Calculated properties

LaPdGa [P31m], Zn<sub>Ga</sub> center, substitution level 1/9 / PBEsol / density of states within about 0.4 eV of the Fermi level 0.624 states/eV per atom
PtPdSi [P4/nmm], In<sub>Si</sub> center, substitution level 1/8 / r2SCAN / density of states within about 0.4 eV of the Fermi level 0.148 states/eV per atom
Mg<sub>3</sub>La<sub>3</sub>Ir<sub>2</sub>Au [P31m], neutral Vac<sub>La</sub> center, 27-atom simulation cell / HSE06 / density of states within about 0.4 eV of the Fermi level 0.466 states/eV per atom
MgLa2Co2 [P4/mbm], Rh substituting for Co, 1 in 12 / r2SCAN / density of states within about 0.4 eV of the Fermi level 0.937 states/eV per atom / spin polarisation near the Fermi level -33.84 % / net spin moment of the cell 9.385 μB / largest spin moment on one atom 1.644 μB
KOsOCl<sub>4</sub>, Ca<sub>K</sub> center in a sheet, substitution level 1/4 / PBEsol / density of states within about 0.4 eV of the Fermi level 0.552 states/eV per atom / spin polarisation near the Fermi level -14.96 % / largest spin moment on one atom 0.174 μB
Co<sub>3</sub>Ag<sub>4</sub>Cu<sub>5</sub> [P3m1] / PBEsol / density of states within about 0.4 eV of the Fermi level 0.591 states/eV per atom / spin polarisation near the Fermi level -47.15 % / largest spin moment on one atom 1.746 μB
ZrCuGe [P4/nmm], Ag<sub>Cu</sub> center, substitution level 1/8 / r2SCAN / density of states within about 0.4 eV of the Fermi level 0.373 states/eV per atom
Sr<sub>3</sub>Ca<sub>3</sub>Zn<sub>4</sub>Ga<sub>2</sub> [P3m1] / PBEsol / density of states within about 0.4 eV of the Fermi level 0.616 states/eV per atom / energy of mixing from Ca3Zn2Ga and Sr3Zn2Ga in the P-3m1 structure 11.96 meV/atom
Sr<sub>4</sub>Ni<sub>4</sub>SbAs<sub>3</sub>N<sub>2</sub> [P1] / PBEsol / density of states within about 0.4 eV of the Fermi level 0.599 states/eV per atom / energy of mixing from Sr2Ni2As2N and Sr2Ni2Sb2N in the C2/m structure 10.72 meV/atom
TiB [Pnma], Al<sub>B</sub> center, substitution level 1/16 / HSE06 / density of states within about 0.4 eV of the Fermi level 0.353 states/eV per atom
WMoCuAl<sub>5</sub> [P4/mmm], neutral Vac<sub>Mo</sub> center, 32-atom simulation cell / r2SCAN / density of states within about 0.4 eV of the Fermi level 0.214 states/eV per atom
Au<sub>7</sub>Zn [Fm-3m], In<sub>Zn</sub> center, substitution level 1/4 / LDA / density of states within about 0.4 eV of the Fermi level 0.324 states/eV per atom
rock-salt ZrC [Fm-3m], Ag<sub>Zr</sub> center, substitution level 1/16 / r2SCAN / density of states within about 0.4 eV of the Fermi level 0.206 states/eV per atom
TaSi<sub>2</sub> [P3<sub>2</sub>12], Pt<sub>Si</sub> center, substitution level 1/18 / r2SCAN / density of states within about 0.4 eV of the Fermi level 0.293 states/eV per atom
Ti<sub>2</sub>Pt<sub>2</sub>Pd [P4/mbm], Ni<sub>Pt</sub> center, substitution level 1/12 / HSEsol / density of states within about 0.4 eV of the Fermi level 0.369 states/eV per atom
A15 Mo3Pt [Pm-3n], V substituting for Mo, 1 in 24 / HSE06 / density of states within about 0.4 eV of the Fermi level 0.811 states/eV per atom
TaMoTe<sub>4</sub>, I<sub>Te</sub> center (site 2 of 4) in a sheet, substitution level 1/24 / r2SCAN / density of states within about 0.4 eV of the Fermi level 0.386 states/eV per atom
ZrPdNiSn [F-43m], Nb<sub>Zr</sub> center, substitution level 1/8 / PBEsol / density of states within about 0.4 eV of the Fermi level 0.500 states/eV per atom
SrPtGa [P-6m2], neutral C<sub>i</sub> center, 24-atom simulation cell / LDA / density of states within about 0.4 eV of the Fermi level 0.615 states/eV per atom
LaMn12 [I4/mmm] / PBEsol (remark: doubtful) / density of states within about 0.4 eV of the Fermi level 1.374 states/eV per atom / spin polarisation near the Fermi level -3.83 % / shear modulus (Hill average) 81.64 GPa / Young's modulus (Hill average) 214.3 GPa / elastic constant C11 320.4 GPa / elastic constant C12 144.6 GPa
1T-TiS2 [P-3m1], Au substituting for Ti, 1 in 9 / rVV10 / density of states within about 0.4 eV of the Fermi level 0.349 states/eV per atom
Ta4VCrFe2 [P4/mmm] / PBEsol / density of states within about 0.4 eV of the Fermi level 0.788 states/eV per atom / spin polarisation near the Fermi level 6.49 % / largest spin moment on one atom 0.465 μB / energy of mixing from Ta2CrFe and Ta2VFe in the Pm-3m structure 8.780 meV/atom
ScPd<sub>7</sub>Ga<sub>2</sub> [I4/mmm] / LDA / density of states within about 0.4 eV of the Fermi level 0.268 states/eV per atom
ordered Hf<sub>0.5</sub>Zr<sub>0.5</sub>V<sub>2</sub> [F-43m], Ta<sub>Hf</sub> center, substitution level 1/4 / SCAN+rVV10 / density of states within about 0.4 eV of the Fermi level 1.758 states/eV per atom
MgMoRh2 [P4/mmm] / rev-vdW-DF2 / density of states within about 0.4 eV of the Fermi level 0.653 states/eV per atom
W<sub>2</sub>N<sub>3</sub> [P6<sub>3</sub>/mmc], C<sub>N</sub> center (3-fold site), substitution level 1/24 / r2SCAN / density of states within about 0.4 eV of the Fermi level 0.355 states/eV per atom
TaW<sub>3</sub>S<sub>7</sub>Se [Pm], neutral Vac<sub>W</sub> center (next to 4 S and 2 Se), 24-atom simulation cell / TASK / density of states within about 0.4 eV of the Fermi level 0.325 states/eV per atom
MnGaGe [P4/nmm], Cu substituting for Ga, 1 in 8 / HSE06 / density of states within about 0.4 eV of the Fermi level 0.308 states/eV per atom / spin polarisation near the Fermi level -25.31 % / net spin moment of the cell 25.92 μB / largest spin moment on one atom 3.527 μB
HfZrAg [I4mm] / HSE06 / density of states within about 0.4 eV of the Fermi level 0.373 states/eV per atom
VW5N6 [P-6m2], neutral W vacancy (site 3 of 3), 48-atom cell / SCAN+rVV10 / density of states within about 0.4 eV of the Fermi level 0.381 states/eV per atom
InSe [Pmmn], Sn<sub>In</sub> center (6-fold site), substitution level 1/12 / LDA / density of states within about 0.4 eV of the Fermi level 0.173 states/eV per atom
ZrSiP<sub>2</sub> [P1] / HISS / density of states within about 0.4 eV of the Fermi level 0.048 states/eV per atom